Simulation summary

B3LYP-D4/C-PCM with 12 explicit outer waters run on [Fe(C₂H₈N₂)₂(H₂O)₂]²⁺(aq), octahedral, quintet, ligand bound by 4 amine N; ligand, in any protonation state: ethylenediamine finished: Fe–N(ligand amine) distance (mean) = 2.213 Å, average iron–water bond length = 2.205 Å, number of H-bonds donated by the solute to the outer waters = 4, hydrogen-bond number NHB (donor: outer waters, acceptor: solute) = 2